Simulation summary

amorphous oxide of Ga and Zn in the atomic ratio 1:1, O atom (bonded to 2 Ga and 1 Zn at 1.83 to 2.01 Å), defect-free quenched configuration #7 by r²SCAN (remark: such values missed their lab check; a learned potential made the glass) => ¹⁷O quadrupole coupling constant (C_Q) 4.95 MHz, asymmetry parameter of the nuclear quadrupole interaction 0.58
monoclinic HfO₂, S replacing O adjacent to In replacing Hf, charge +1, on the O site with 3 Hf at 2.04 to 2.14 Å, atom: S with 1 O at 1.71 Å, 1 In at 2.42 Å and 4 Hf at 2.51 to 3.32 Å, part of the defect by HSE06 ΔSCF on r2SCAN geometries (remark: such values missed their lab check, which had only other elements) => S 2p core-level binding energy shift relative to substitutional S on the O site in charge state 0 3.00 eV
cubic Ir in No. 225, brittle cleavage along a (111) sheet of Ag solutes occupying Ir lattice sites, silver sheet concentration 3.91/nm², equivalent to 1 in every 4 primitive planar cells, neutral supercell, split at an interlayer distance of 2.22 Å by r²SCAN (remark: not checked against measurements) => change in unrelaxed cleavage energy per Ag atom with respect to the pristine crystal -0.82 eV, critical cleavage stress σ_c for rigid separation 36.9 GPa, relative change in peak traction with respect to the pure crystal -13.0 %
α-cristobalite SiO₂(101) surface with 4.9 single silanol groups per nm², band of the Si-O stretch of OH bonded to Si (mixed with the motion of the slab's own bonds; bend of OH bonded to Si; 5 modes per cell) at the reacting site before the step O-Ru(C5H5)* + HCOOH → O-Ru(O2CH)* + CpH (earlier: RuCp2 binds at O-H and loses Cp as CpH), 1.6 nm² per periodic cell by PBEsol (remark: not checked against measurements) => out-of-plane IR intensity per cell 220 km/mol
w-AlN, Al monovacancy adjacent to Zr replacing Al, charge -1, spin 1/2, about C1 symmetry, nucleus: N with 3 Al at 1.87 to 1.89 Å, with the most spin by PBEsol on HSE06 geometries => isotropic hyperfine parameter A_iso of ¹⁴N 18.3 MHz, axial part b of the ¹⁴N hyperfine interaction (A∥ = a_iso + 2b) 28.3 MHz, ¹⁴N NQCC 3.95 MHz, N↑ − N↓ in the atom's Voronoi cell 0.632 electrons
diamond(111) surface with a full monolayer of H, one per top C atom, etch step (*C)3CH + NF2(g) → (*C)3C• + NHF2(g) (NF2• taking H), A_cell = 0.88 nm² by rev-vdW-DF2//r2SCAN+rVV10 (remark: not checked against measurements; a state is metallic, and so sensitive to the k-mesh) => E_ads = E(surface + reactant) − E(surface) − E(reactant) -0.16 eV
zincite (ZnO), Sb replacing Zn, overall spin moment 0 μB when the defect charge is +3, 1 μB when it is +2, metastable arrangement when it is +3 by DD-r2SCAN (remark: one charge is never the lowest (negative U)) => configuration-coordinate difference ΔQ between the q = +3 and q = +2 equilibrium geometries 2.57 amu^½ Å, maximum ionic displacement between the +3 and +2 charge states 0.16 Å
hexagonal La₂O₃, Sr replacing La adjacent to N replacing O, charge +3, at a 4-fold site of O, C1 but nearly Cs symmetry, local vibrational mode: the 3rd highest of 3, mostly of atoms other than the defect's N by r²SCAN => fractional contribution to the kinetic energy of the mode from one oxygen atom located 1.36 Å from the defect nitrogen 0.45, fractional contribution to the kinetic energy of the mode from one oxygen atom located 1.37 Å from the defect nitrogen 0.45, mode kinetic energy fraction on the defect N 0.09
cleavage of hydrogen from surface-bound HCO, with CO and H both staying adsorbed, on NiAl(100) terminated by aluminum by harmonic transition-state theory on rev-vdW-DF2 (remark: this method missed its lab check on barriers) => 200 °C forward rate constant, log10(k/s⁻¹) -4.8, 300 °C forward rate constant, log10(k/s⁻¹) -1.6, 400 °C forward rate constant, log10(k/s⁻¹) 0.7, common logarithm of the rate constant of the back reaction in s⁻¹ per site, at 300 °C and unit coverages 1.9
solid Cr(C12H18)(CO)3 (C12H18 has SMILES Cc1c(C)c(C)c(C)c(C)c1C), Pbca molecular crystal, 8 f.u. per primitive cell by PBE0-D4//rev-vdW-DF2 (remark: the same calculation in rev-vdW-DF2 missed its lab check on differences between like compounds; melting and decomposition are ignored; this method overstates metal-organics' vapor pressures, on average over tenfold) => log₁₀[p_vap(25 °C)/Pa] -1.9, log₁₀[p_vap(125 °C)/Pa] 2.6, log₁₀[p_vap(175 °C)/Pa] 4.1, log₁₀[p_vap(225 °C)/Pa] 5.3, temperature giving 1 Torr saturation vapor pressure over the solid 383 K
amorphous SrTiO₃ with one added Mo atom, charge state q = 0, arithmetic mean over cells by r²SCAN (remark: a learned potential made the glass) => Bader charge of Mo in the initial state of the migration 1.12 e, total magnetization at the starting point of the migration path 0.0 Bohr magnetons, nearest-neighbour distance of Mo in the initial state of migration 1.94 Å, E_strain(IS) of the amorphous host, migration 5.21 eV
amorphous oxide of In and Zn in the atomic ratio 5:1, In atom (bonded to 4 O; to 5 O without the defect; 2.70 Å from the defect) at interstitial H (charge -1; as a hydroxyl; nearest metals In at 2.7 Å, In at 2.7 Å, In at 2.9 Å, In at 3.3 Å and In at 3.3 Å) by r²SCAN (remark: not checked against measurements; a learned potential made the glass; metals trap two of the electrons, and in HSE06 such forms are almost never as stable as charge +1; includes a lasting rearrangement of the glass; without the cell's charged background, about 0.2 eV higher per unit of positive charge; with the core hole its sign may differ) => In 1s binding energy shift without final-state effects, relative to the In average in the defect-free film 0.28 eV, In 1s binding energy shift without final-state effects, relative to the same atom in the absence of the defect 0.34 eV
cubic Ga₃AlP₄ in No. 215, Mg replacing Al, ordered phase of the alloy by HSE06 + a hydrogenic model with r2SCAN's band mass (remark: not checked against measurements) => (-1/0) thermodynamic transition level above the valence band edge 0.08 eV, (-1/0) thermodynamic transition level below the conduction band edge 2.21 eV
amorphous Ga-Zn oxide (Ga:Zn = 2:1), O atom (bonded to 3 Ga and 1 Zn; to 2 Ga and 1 Zn without the defect; 2.60 Å from the defect) at interstitial H (charge -1; as H on metal; nearest metals Zn at 1.7 Å, Ga at 1.7 Å, Ga at 3.2 Å, Ga at 3.3 Å and Ga at 3.4 Å) by HSE06 on r2SCAN geometries (remark: such values missed their lab check; a learned potential made the glass; usually not the lowest form at this charge; includes a lasting rearrangement of the glass) => ¹⁷O quadrupole coupling constant (C_Q) -4.27 MHz
wurtzite Al₀.₈₆B₀.₁₄N(0001) film sandwiched between two Cu(111) electrodes under short-circuit boundary conditions, 8 cation layers, minority cation in zigzag chains, fcc Cu lattice-matched to the film, sharp interfaces, monodomain, interface at the head of P by r2SCAN+rVV10 (remark: not checked against measurements; the electrode is strained by up to 6.1%) => surface density of contacts between the film's Al and the electrode's Cu 32.3 per nm², minimum Al(film)–Cu(electrode) interatomic distance d_min 2.50 Å, interatomic distance averaged over Al(film)···Cu(electrode) contacts 2.76 Å
the transition state of the gas-phase protolysis Si(OCH3)4 + CH3CH2OH → Si(OCH2CH3)(OCH3)3 + CH3OH, singlet path by ωB97X-D3(BJ) => imaginary frequency magnitude 827 cm-1, Hirshfeld charge of the first reactant fragment -0.15 e
elementary step MoO(NH₃)Cl₄* → MoO(HCl)(NH₂)Cl₃* on β-Mo₂N(001) with Mo/N termination by r2SCAN+rVV10//rev-vdW-DF2 (remark: this method puts whole depositions too far uphill) => energy of reaction with all species adsorbed separately 1.48 eV
H_i in a-In-Mg-O (In:Mg = 5:1), averaged over sites by r²SCAN (remark: a learned potential made the glass; not checked against measurements; leaves out levels buried in the valence band, so may be too shallow; some of its traps are shallow in r2SCAN, and may ionise in a larger cell) => filled defect level E_d − E_CBM (Kohn-Sham), charge -1, as a hydroxyl beside two trapped electrons -0.19 eV
cubic NbN in No. 225, pulled along [111] under a steady isostatic pressure of 4 GPa, otherwise free to deform, stress and strain zeroed after pressurization by r²SCAN (remark: in r2SCAN the structure is unstable, or nearly so, even before it's strained) => ΔV/V_0 at 45% tensile strain 20.1 %, ΔV/V_0 at 47.5% tensile strain 21.8 %, ΔV/V_0 at 50% tensile strain 23.4 %, ΔV/V_0 at 52.5% tensile strain 25.1 %, ΔV/V_0 at 55% tensile strain 26.8 %, ΔV/V_0 at 57.5% tensile strain 28.6 %
F-43m InSb host with zinc incorporated at 3.12% of the indium lattice positions (4.5×10²⁰ cm⁻³), periodically arranged neutral impurities, cell dimensions from r2SCAN+rVV10 for the undoped crystal, no spin-orbit interaction by r²SCAN (remark: not checked against measurements) => Ω_cell × rms hole–dopant matrix element M_kk′ for k and k′ 0.48 Å⁻¹ apart at 0.25 eV from the band edge 30 eV Å³
Si(110), with one H on each top Si atom, etch step (*Si)(*SiH)SiI2 → the surface without it + SiI2(g) (SiI2 leaving; once the site has reacted with 1 HI), 1.25 nm² cell by HSE06-D3(BJ)//r2SCAN+rVV10 (remark: not checked against measurements) => reaction energy to the adsorbed products, before desorption 0.59 eV
Si,C-codoped wurtzite AlN with 8.33% of the cation sites occupied by Si and 8.33% of the anion sites by C, zero stress, single Al₄₄Si₄C₄N₄₄ SQS, homogeneous polarization switching via the nonpolar h-BN-like phase by r²SCAN (remark: not checked against measurements) => polarization reversal barrier 282.6 meV per formula unit, end-point energy difference of the switching path (final minus initial) at fixed dopant arrangement 17.1 meV per formula unit, P_s along c (ΔP/2) 138.1 μC cm⁻²
a free-standing (101) film of 5 cation layers cut from tetragonal (P42/nmc) Hf0.5Zr0.5O2, indexed on a 3.6 × 3.6 × 5.2 Å cell, Hf and Zr in alternate planes, with 1 × (3 O replaced by 2 N) on each face per 45 Å² cell by r2SCAN+rVV10 (remark: not checked against measurements; it may have no barrier to the lower form; only metastable) => surface stress along the 7.16 Å cell edge (tensile positive) 6.18 N/m, transverse surface stress (90° to the 7.16 Å cell axis, tensile > 0) 2.80 N/m, absolute in-plane shear surface stress parallel to the 7.16 Å cell edge 0.37 N/m
the reaction SiHCl3* → SiCl3* + H* on Co/Si-terminated CoSi(100) precovered with 3.4 CH2CHCH2 per nm², 1.17 nm² cell by RPBE//rev-vdW-DF2 (remark: the layer rearranges into a higher form than its reference, and a lower one may exist; the clean surface's value is doubtful) => transition-state energy relative to that on the clean surface, both referenced to the gas phase 1.17 eV
ZrO₂-on-SiO₂ dielectric stack on the (001) surface of silicon, Si atom (bonded to 3 O at 1.62 to 1.67 Å and 1 Si at 2.51 Å; 1.4 Å from the defect's centre; 2.4 Å into the amorphous SiO2 from the Si/SiO2 interface at the channel's upper face) at an O vacancy (charge 0; 2.2 Å into the amorphous SiO2 from the Si/SiO2 interface at the channel's upper face) in a stack by HSE06 ΔSCF (remark: atoms' shifts narrowly missed their lab check; one small model of the interface; the frozen core made Si's shifts 12% too large in test molecules) => Si 2p core-level shift (CLS) referenced to the same atom in the defect-free cell -0.67 eV
pristine (010) facet of Pnma NiSi (smallest lattice constant b), C atom (bonded to H and 2 C, and to Ni of the surface) of intact adsorbed Ru(EtCp)2, 0.44 nm⁻² coverage by RPBE ΔSCF on r2SCAN+rVV10 geometries (remark: its lab check passed, but had no case like this; the thin slab distorts; the surface is metastable, as it has a lower form; partly dissociated, with a bond stretched by over 18%) => binding energy of the C 1s photoemission line (zero at the Fermi level, calibrated using one measured line) 284.13 eV
Ga₂O₃ in the amorphous phase, O atom (bonded to 3 Ga; 2.42 Å from the defect) at an O vacancy (charge +2; the missing O was bonded to 4 Ga; nearest metals Ga at 2.0 Å, Ga at 2.1 Å, Ga at 2.5 Å, Ga at 2.7 Å and Ga at 3.1 Å) by LAK on r2SCAN geometries (remark: such values missed their lab check; a learned potential made the glass) => ¹⁷O quadrupole coupling constant (C_Q) 5.75 MHz
Si₃H₈(ads) → SiH₃SiH₂SiH₂(ads) + H(ads) on Ni-terminated δ-Ni₂Si(100) (axes b < a < c), Cl-precovered at 5.7 nm⁻², slab cell with a surface area of 1.05 nm² by harmonic transition-state theory on r2SCAN+rVV10//rev-vdW-DF2 (remark: the same calculation in rev-vdW-DF2 missed its lab check on clean surfaces' barriers; an adsorbate has partly split) => common logarithm of the rate constant of the back reaction in s⁻¹ per site, at 300 °C and unit coverages 6.6
bare GaN(101̄0) surface, surface Ga atom (bonded to 3 N, and to W of the adsorbate; level with the adsorbate-free surface's top heavy atom) beside intact adsorbed W(CO)6, 1.01 nm⁻² coverage by r2SCAN+rVV10 (remark: at best metastable, as a reacted form is lower) => shortest Ga–N bond 1.90 Å, largest bond length d(Ga–N) 1.96 Å, surface–adsorbate Ga–W bond length 2.98 Å
4H-SiC in No. 186, C monovacancy adjacent to Sc replacing Si, on a hexagonal C lattice site and a quasi-cubic Si lattice site, total spin moment 0 μB in the +1 charge state and 1 μB in the 0 charge state by DD-r2SCAN (remark: such values missed their lab check) => vertical emission energy for radiative capture of an electron by the defect in charge state +1 1.39 eV, vertical optical transition energy for electron ionization at q = 0 2.37 eV, vertical PL energy, valence band hole captured by the defect at q = 0 1.13 eV, E_abs for hole photoemission to the valence band from q = +1 (vertical) 2.11 eV
oxidation reaction of Ge(OH)₃-SiH₃ (cluster representation of SiGe) at its Ge–Si bond with the aqueous H₂O₂/F⁻ system, stepwise oxidation by 1 molar preassociated etchant with 3 added explicit waters by ωB97M-V/SMD//B3LYP-D4 (remark: this method missed its lab check; B3LYP-D4 and ωB97M-V disagree, so the saddle may be misplaced; ωB97M-V's barriers for Ge and SiGe are far above those from measured etch rates) => ΔG‡ at 25 °C (maximum rise in G from the reactants or any prior minimum) 89.3 kJ mol⁻¹, log10 of the pseudo-first-order Eyring rate constant per bond in s⁻¹ at 25 °C and 1 mol/L preassociated etchant -2.9
parallel bilayer of H-WTe2 on ZrS2 in AbC BcB stacking, sites labeled bottom to top, uppercase for anions and lowercase for cations, strained to the same lattice parameter by rev-vdW-DF2 (remark: not checked against measurements; rough, as the gap is nearly or fully closed; sensitive to the choice of valence shells) => energy relative to AbC AbA stacking 18.05 meV per unit cell, vertical distance between the nearest atomic planes of adjacent layers 3.213 Å